Relaxed structures from a DFT study of Si on B's site at the As core of the 30° Shockley partial in BAs (F-43m)

They can include metastable forms and reference structures, such as a clean host or a free molecule. Learned potentials proposed many of the starting structures, and made any amorphous part.

The defect in the dipole's cell (As288B287Si, net moment 1 μB), relaxed in r2SCAN:
576
Lattice="18.0959 -16.6167 0.8433 17.1672 16.6167 -0.6945 0 0 13.5337" pbc="T T T"
As 10.555 7.955 -0.268
B 12.532 8.638 -0.168
B 24.26 8.64 -0.21
B 14.599 3.105 -0.061
As 14.535 5.178 -0.114
As 20.402 5.179 -0.092
B 16.489 5.867 -0.091
B 22.339 5.877 -0.137
As 16.469 7.938 -0.104
As 22.32 7.938 -0.146
B 18.423 8.625 -0.099
As 12.547 10.722 -0.147
As 18.426 10.695 -0.076
B 14.524 11.399 -0.085
B 20.378 11.381 -0.096
As 18.516 2.414 -0.019
B 20.448 3.111 -0.045
As 14.57 13.474 -0.017
As 20.401 13.451 -0.042
B 16.543 14.167 0.008
As 10.902 -0.413 0.134
As 16.673 -0.354 0.088
B 12.8 0.323 0.081
B 18.599 0.342 0.067
B 10.942 -2.486 0.248
B 22.655 -2.404 0.223
As 24.707 -5.842 0.375
B 9.052 -5.294 0.404
As 9.044 -3.268 0.396
As 26.687 -3.013 0.421
As 7.092 -5.933 0.5
B 26.681 -5.125 0.469
B 5.176 -2.484 0.605
As 5.223 -0.39 0.732
B 28.707 -2.372 0.774
B 3.336 0.342 0.817
As 34.763 -0.356 0.971
B 32.85 0.353 1.018
As 3.507 2.43 0.984
B 5.494 3.12 1.029
As 5.579 5.198 1.148
As 28.852 -0.294 1.155
B 29.113 3.185 1.296
As 29.138 5.233 1.323
B 7.56 5.892 1.287
As 9.738 2.301 1.353
B 25.253 5.913 1.444
B 9.568 8.671 1.386
As 27.18 2.523 1.487
As 11.572 5.175 1.491
As 23.323 5.195 1.541
As 13.522 7.949 1.54
As 25.241 7.961 1.451
As 21.438 2.422 1.646
B 11.656 3.094 1.553
B 23.362 3.129 1.583
As 17.475 5.175 1.611
B 13.538 5.869 1.559
B 19.421 5.866 1.6
As 19.399 7.933 1.588
B 15.487 8.632 1.583
B 21.345 8.622 1.558
As 15.496 10.707 1.609
As 21.343 10.683 1.578
B 17.459 11.393 1.626
B 21.535 0.351 1.729
As 15.587 2.41 1.661
B 17.528 3.105 1.66
As 17.497 13.467 1.688
B 19.455 14.16 1.678
B 17.742 -13.473 1.842
As 8.067 -0.559 1.842
As 13.762 -0.365 1.8
As 19.604 -0.348 1.762
As 25.397 -0.292 1.753
B 9.903 0.269 1.803
B 15.689 0.339 1.768
As 15.785 -14.173 1.853
As 17.792 -11.402 1.905
B 19.754 -10.71 1.921
As 19.775 -8.635 1.948
B 15.865 -7.945 1.945
As 15.852 -5.878 1.934
B 17.797 -5.184 1.922
As 11.916 -3.148 1.947
As 17.755 -3.114 1.873
B 13.842 -2.437 1.885
B 19.698 -2.42 1.87
B 13.913 -10.699 1.958
As 13.92 -8.637 1.976
B 21.739 -7.945 1.989
As 21.735 -5.867 1.972
B 11.948 -5.214 1.989
B 23.697 -5.167 2.034
As 23.666 -3.088 1.965
B 25.619 -2.355 2.021
As 25.686 -8.632 2.125
B 10.026 -7.983 2.076
As 10.018 -5.935 2.083
B 8.065 -2.564 2.095
As 27.678 -5.846 2.206
B 6.119 -5.253 2.217
B 27.166 0.571 2.174
As 6.127 -3.201 2.256
B 29.666 -5.189 2.376
B 6.287 0.266 2.427
As 29.705 -3.109 2.45
B 31.709 -2.439 2.527
As 2.374 -0.362 2.499
B 0.457 0.348 2.547
As 31.9 -0.354 2.696
As 6.346 2.324 2.728
B 30.024 0.35 2.776
As 30.078 2.453 2.928
B 28.169 5.922 3.036
Si 8.551 2.993 3.14
B 26.208 3.288 3.139
As 8.575 5.317 3.053
As 26.208 5.291 3.133
As 10.569 7.98 3.119
B 10.588 5.889 3.153
B 22.346 5.875 3.246
As 22.324 7.937 3.237
B 24.268 8.627 3.173
B 12.541 8.652 3.219
As 12.549 10.733 3.241
As 12.641 2.392 3.309
As 24.327 2.46 3.279
B 14.587 3.103 3.33
B 20.455 3.109 3.337
As 14.532 5.176 3.272
As 20.406 5.178 3.291
B 16.487 5.866 3.293
As 16.468 7.938 3.28
B 18.423 8.626 3.284
As 18.428 10.697 3.307
B 14.524 11.404 3.304
B 20.382 11.383 3.288
As 20.411 13.454 3.342
B 18.619 0.343 3.447
B 24.362 0.37 3.391
As 18.521 2.414 3.363
As 14.565 13.479 3.374
B 16.538 14.168 3.398
As 18.69 -14.178 3.523
B 20.665 -13.478 3.546
As 10.839 -0.395 3.549
As 16.687 -0.352 3.468
As 22.478 -0.334 3.459
B 12.765 0.322 3.48
B 14.845 -13.464 3.574
As 14.878 -11.396 3.628
As 20.724 -11.404 3.614
B 16.828 -10.706 3.608
As 16.841 -8.636 3.632
B 18.794 -7.945 3.636
As 18.784 -5.874 3.623
B 14.871 -5.191 3.625
B 20.737 -5.183 3.645
As 14.83 -3.123 3.579
As 20.695 -3.111 3.588
B 10.928 -2.466 3.64
B 16.765 -2.424 3.553
B 22.641 -2.404 3.611
B 22.699 -10.718 3.675
As 11.005 -8.651 3.745
As 22.727 -8.634 3.698
B 12.945 -7.952 3.68
As 12.932 -5.891 3.67
B 24.7 -7.942 3.795
As 24.71 -5.846 3.761
B 9.038 -5.25 3.791
As 9.018 -3.192 3.787
As 26.702 -3.028 3.799
As 7.093 -5.934 3.884
B 26.688 -5.133 3.852
B 5.195 -2.486 3.995
B 27.228 0.567 3.998
B 28.735 -2.39 4.137
As 5.299 -0.402 4.122
B 3.383 0.337 4.192
As 34.744 -0.355 4.381
As 28.984 -0.317 4.416
B 32.823 0.351 4.431
As 3.519 2.426 4.396
B 5.509 3.107 4.472
As 5.585 5.194 4.532
B 29.132 3.193 4.645
As 27.212 2.515 4.717
As 29.145 5.237 4.696
B 7.563 5.895 4.727
B 9.567 8.672 4.779
As 11.571 5.172 4.889
As 23.321 5.197 4.934
B 13.538 5.867 4.944
B 25.251 5.916 4.857
As 13.522 7.947 4.925
As 25.241 7.963 4.855
B 21.344 8.62 4.941
As 25.524 -0.278 5.013
As 15.59 2.411 5.045
As 21.433 2.423 5.039
B 11.66 3.088 4.978
B 17.53 3.106 5.042
B 23.356 3.131 4.975
As 17.476 5.176 4.993
B 19.421 5.866 4.982
As 19.399 7.933 4.971
B 15.488 8.63 4.968
As 15.498 10.705 4.992
As 21.341 10.681 4.962
B 17.461 11.392 5.009
B 15.697 0.339 5.144
B 21.516 0.351 5.138
As 9.743 2.288 5.057
As 17.501 13.465 5.069
B 19.459 14.159 5.059
As 15.779 -14.174 5.245
B 17.738 -13.473 5.234
As 13.775 -0.365 5.174
As 19.593 -0.348 5.164
As 17.791 -11.401 5.291
B 13.917 -10.695 5.337
B 19.754 -10.709 5.308
As 19.776 -8.634 5.332
B 15.866 -7.944 5.329
As 15.851 -5.877 5.318
B 17.797 -5.184 5.306
As 11.92 -3.148 5.326
As 17.753 -3.115 5.258
As 23.679 -3.077 5.343
B 13.845 -2.437 5.265
B 19.695 -2.42 5.257
B 9.837 0.245 5.259
As 13.921 -8.635 5.359
B 21.741 -7.943 5.375
As 21.739 -5.863 5.356
B 11.95 -5.214 5.369
B 23.704 -5.16 5.417
B 25.645 -2.342 5.385
As 25.685 -8.63 5.536
B 10.027 -7.983 5.454
As 10.02 -5.937 5.453
B 8.051 -2.567 5.53
As 27.675 -5.844 5.596
B 6.117 -5.259 5.603
As 6.121 -3.211 5.651
B 29.66 -5.183 5.767
As 29.693 -3.098 5.847
As 8.052 -0.566 5.83
B 6.247 0.324 5.843
B 31.69 -2.432 5.919
As 2.396 -0.363 5.871
B 0.483 0.348 5.92
As 31.802 -0.341 6.11
B 29.853 0.384 6.198
As 6.531 2.383 6.156
As 30.028 2.465 6.317
As 8.58 5.144 6.448
B 28.175 5.908 6.417
B 8.575 3.031 6.529
B 26.269 3.117 6.511
As 26.243 5.2 6.509
B 10.558 5.858 6.541
As 10.556 7.956 6.503
B 22.339 5.877 6.63
As 22.321 7.938 6.621
B 12.532 8.639 6.6
B 24.26 8.639 6.557
As 12.547 10.722 6.621
B 24.512 0.382 6.739
As 12.664 2.397 6.71
As 18.516 2.414 6.749
As 24.349 2.442 6.654
B 14.602 3.106 6.721
B 20.448 3.111 6.721
As 14.536 5.179 6.658
As 20.402 5.179 6.675
B 16.49 5.868 6.677
As 16.469 7.939 6.664
B 18.424 8.626 6.668
As 18.428 10.697 6.691
B 14.524 11.399 6.683
B 20.38 11.384 6.672
As 20.406 13.455 6.727
As 22.56 -0.335 6.82
B 18.6 0.342 6.834
As 14.569 13.474 6.751
B 16.543 14.167 6.776
As 18.696 -14.177 6.909
B 20.664 -13.477 6.937
B 16.761 -2.425 6.937
As 10.91 -0.409 6.939
As 16.673 -0.353 6.856
B 12.806 0.323 6.854
B 14.821 -13.471 6.961
As 14.869 -11.4 7.013
As 20.728 -11.404 6.998
B 16.823 -10.708 6.993
As 16.84 -8.637 7.016
B 18.794 -7.945 7.02
As 18.786 -5.872 7.006
B 14.867 -5.192 7.009
B 20.741 -5.18 7.028
As 14.826 -3.124 6.964
As 20.702 -3.106 6.969
B 10.943 -2.484 7.03
B 22.655 -2.404 6.991
B 22.706 -10.723 7.062
As 11 -8.655 7.128
As 22.729 -8.636 7.083
B 12.943 -7.955 7.063
As 12.928 -5.892 7.055
B 24.698 -7.933 7.189
As 24.706 -5.841 7.15
B 9.054 -5.297 7.171
B 26.682 -5.125 7.24
As 9.047 -3.273 7.167
As 26.687 -3.013 7.189
As 7.093 -5.934 7.268
B 5.182 -2.474 7.377
B 28.707 -2.372 7.542
As 5.24 -0.373 7.514
B 3.346 0.347 7.59
As 34.762 -0.356 7.74
B 32.849 0.353 7.786
As 3.541 2.431 7.771
B 5.551 3.109 7.845
As 28.851 -0.294 7.922
As 5.593 5.189 7.92
B 29.112 3.185 8.062
As 29.138 5.233 8.09
B 7.578 5.859 8.087
B 25.253 5.913 8.211
As 25.242 7.96 8.218
B 9.566 8.665 8.158
As 9.652 2.358 8.293
As 27.179 2.523 8.254
B 11.616 3.09 8.339
B 23.362 3.129 8.35
As 11.57 5.17 8.267
As 23.324 5.195 8.308
B 13.535 5.868 8.327
As 13.52 7.946 8.309
B 21.346 8.622 8.325
As 21.344 10.684 8.345
As 15.592 2.411 8.435
As 21.438 2.422 8.413
B 17.531 3.105 8.43
As 17.476 5.176 8.379
B 19.422 5.866 8.367
As 19.4 7.933 8.356
B 15.486 8.631 8.351
As 15.496 10.706 8.376
B 17.459 11.393 8.393
B 19.455 14.161 8.445
As 19.605 -0.348 8.528
As 25.397 -0.292 8.52
B 15.691 0.339 8.538
B 21.535 0.351 8.496
As 17.497 13.467 8.454
As 15.784 -14.173 8.622
B 17.739 -13.473 8.613
As 17.755 -3.114 8.64
B 19.698 -2.42 8.637
As 8.079 -0.567 8.61
As 13.766 -0.365 8.573
B 9.892 0.302 8.588
As 17.792 -11.401 8.673
B 13.913 -10.699 8.724
B 19.755 -10.709 8.691
As 13.92 -8.638 8.742
As 19.775 -8.635 8.716
B 15.865 -7.945 8.712
As 15.852 -5.878 8.7
As 21.736 -5.868 8.74
B 17.797 -5.184 8.689
As 11.919 -3.152 8.72
As 23.666 -3.087 8.733
B 13.844 -2.438 8.654
B 10.027 -7.984 8.843
B 21.739 -7.946 8.759
B 11.95 -5.217 8.758
B 23.697 -5.165 8.805
B 25.619 -2.354 8.789
As 25.693 -8.655 8.906
As 10.019 -5.937 8.85
B 8.068 -2.571 8.862
B 27.166 0.571 8.941
As 27.678 -5.851 8.975
B 6.12 -5.253 8.984
As 6.129 -3.2 9.024
B 29.664 -5.191 9.144
As 29.704 -3.111 9.218
B 6.334 0.312 9.205
B 31.708 -2.44 9.294
As 2.377 -0.361 9.265
B 0.459 0.348 9.313
As 31.898 -0.355 9.463
B 30.023 0.35 9.543
As 6.55 2.381 9.534
As 30.076 2.453 9.694
As 8.578 5.141 9.823
B 28.169 5.922 9.803
B 8.572 3.032 9.864
B 26.208 3.288 9.906
As 26.208 5.291 9.9
B 10.555 5.856 9.919
As 10.555 7.954 9.885
B 24.268 8.626 9.94
As 24.327 2.46 10.046
As 14.531 5.176 10.039
B 22.346 5.875 10.013
As 16.468 7.938 10.047
As 22.324 7.936 10.004
B 12.53 8.639 9.985
As 12.544 10.725 10.007
As 12.632 2.397 10.076
As 18.525 2.414 10.131
B 14.584 3.103 10.098
B 20.457 3.109 10.104
As 20.407 5.178 10.058
B 16.487 5.866 10.06
B 18.423 8.626 10.051
As 18.429 10.698 10.073
B 14.52 11.4 10.07
B 20.383 11.386 10.054
As 14.563 13.476 10.141
As 20.414 13.458 10.107
As 16.689 -0.353 10.236
As 22.478 -0.333 10.227
B 12.76 0.325 10.247
B 18.62 0.343 10.214
B 24.362 0.37 10.158
B 16.537 14.167 10.164
As 18.695 -14.178 10.289
B 14.842 -13.464 10.34
B 20.673 -13.478 10.312
As 14.832 -3.124 10.347
B 16.767 -2.425 10.32
As 10.833 -0.393 10.314
As 14.877 -11.396 10.395
As 20.729 -11.404 10.381
B 16.826 -10.705 10.375
B 22.706 -10.722 10.442
As 16.84 -8.635 10.399
B 12.946 -7.954 10.447
B 18.793 -7.944 10.402
As 12.934 -5.895 10.437
As 18.783 -5.873 10.39
B 14.871 -5.192 10.393
B 20.737 -5.182 10.411
As 20.695 -3.111 10.355
B 10.929 -2.465 10.409
B 22.64 -2.402 10.378
As 11.005 -8.652 10.512
As 22.73 -8.638 10.465
As 24.711 -5.85 10.528
B 24.704 -7.948 10.562
B 9.039 -5.253 10.558
B 26.687 -5.134 10.618
As 9.02 -3.196 10.555
As 26.701 -3.029 10.565
As 7.094 -5.935 10.65
B 5.199 -2.475 10.757
B 27.227 0.567 10.765
B 28.734 -2.39 10.903
As 5.309 -0.385 10.875
B 3.388 0.339 10.952
As 34.742 -0.356 11.146
As 3.547 2.426 11.145
As 28.983 -0.318 11.183
B 32.822 0.351 11.197
B 5.549 3.106 11.213
As 5.593 5.188 11.298
B 29.131 3.193 11.412
As 27.212 2.515 11.484
As 29.144 5.237 11.463
B 7.577 5.859 11.463
B 9.565 8.666 11.541
As 9.627 2.351 11.628
As 11.564 5.166 11.646
B 25.251 5.916 11.624
As 25.241 7.963 11.622
B 11.602 3.084 11.715
B 23.357 3.131 11.742
As 23.321 5.197 11.701
B 13.532 5.864 11.709
B 19.422 5.866 11.749
As 13.519 7.943 11.69
As 19.399 7.933 11.737
B 15.485 8.628 11.734
B 21.344 8.62 11.707
As 21.341 10.681 11.728
As 25.524 -0.278 11.779
As 15.593 2.411 11.807
As 21.434 2.423 11.806
B 17.532 3.105 11.807
As 17.476 5.175 11.76
As 15.497 10.703 11.758
B 17.46 11.391 11.775
As 17.5 13.464 11.834
B 19.458 14.159 11.823
As 13.774 -0.365 11.937
As 19.594 -0.348 11.931
B 15.696 0.339 11.909
B 21.516 0.351 11.905
As 15.777 -14.174 12.01
B 17.735 -13.473 11.996
As 17.753 -3.115 12.026
B 13.846 -2.438 12.03
B 19.695 -2.42 12.024
B 9.806 0.295 11.982
As 17.79 -11.401 12.056
B 13.916 -10.695 12.104
B 19.753 -10.708 12.071
As 13.921 -8.636 12.126
As 19.775 -8.633 12.097
B 15.866 -7.944 12.096
B 21.74 -7.943 12.139
As 15.852 -5.878 12.085
As 21.739 -5.863 12.121
B 11.951 -5.218 12.134
B 17.797 -5.184 12.073
As 11.922 -3.154 12.088
As 23.679 -3.076 12.109
B 10.026 -7.984 12.221
As 10.02 -5.938 12.221
B 23.704 -5.159 12.18
B 25.644 -2.342 12.151
As 25.693 -8.655 12.286
B 8.049 -2.564 12.294
As 27.674 -5.849 12.361
B 6.116 -5.258 12.368
As 6.12 -3.209 12.412
B 29.658 -5.185 12.533
As 29.692 -3.1 12.613
As 8.048 -0.56 12.57
As 2.395 -0.363 12.629
B 6.24 0.321 12.608
B 31.689 -2.433 12.685
B 0.482 0.348 12.682
As 31.802 -0.341 12.876
As 6.52 2.383 12.913
B 29.853 0.384 12.965
As 30.028 2.465 13.084
B 8.556 3.037 13.201
As 8.575 5.145 13.201
B 28.175 5.908 13.185
B 26.269 3.117 13.278
As 26.243 5.2 13.276
B 10.556 5.856 13.299
As 12.659 2.397 13.44
As 24.349 2.442 13.421
B 24.512 0.382 13.506
As 22.56 -0.335 13.587
As 18.695 -14.177 13.664
B 14.821 -13.471 13.727
B 20.661 -13.476 13.679
As 14.826 -3.124 13.73
As 20.702 -3.106 13.736
B 16.761 -2.425 13.704
As 14.869 -11.4 13.779
As 20.726 -11.403 13.759
B 16.823 -10.708 13.759
B 22.703 -10.719 13.818
As 16.84 -8.637 13.782
As 22.728 -8.634 13.845
B 12.943 -7.955 13.83
B 18.794 -7.945 13.786
As 12.928 -5.893 13.821
As 18.785 -5.872 13.773
B 14.867 -5.192 13.776
B 20.741 -5.18 13.794
As 11 -8.655 13.896
B 24.698 -7.936 13.936
